Calculated properties

ordered TiGe0.25Si1.75 (C2, No. 5) by LAK (remark: doubtful: the average over energy may be far from the value at the Fermi level itself, and can even change the other way) -> N(E) within ~0.4 eV of EF 0.325 states/eV per atom
Ga2 Pt1 Zr6 (P-62m, No. 189) by DFT-PBE -> N(E) within ~0.2 eV of EF 1.071 states/eV per atom
PbGe (I-4m2) by DFT (LDA) -> atomic volume 23.8 Å^3/atom
full-Heusler NbFe2Al (Fm-3m) by DFT-PBE -> density 7.417 g/cm³, ⟨dNN⟩ 2.563 angstrom, unit-cell parameter a 5.919 angstrom, average distance from the Nb site to its 8 nearest neighbors 2.563 angstrom
CdZnSe2 (P-4m2) by rev-vdW-DF2 (remark: without LO-TO splitting) -> maximum zone-center phonon frequency (no LO-TO splitting) 182 cm^-1
Al1 C1 Ta1 Zr1 (P63mc, No. 186) by optB88-vdW -> calculated energy band gap 0.00 eV
Ga1 In1 N3 Y1 (C2/m, No. 12), at 6 GPa by LAK -> electron band mass 0.18 mₑ
Cl2 P2 Sn1 Zr1, two-dimensional structure, on the lattice of ZrTiP2Cl2 by DFT-r2SCAN (remark: doubtful) -> E_vac − EF 4.65 eV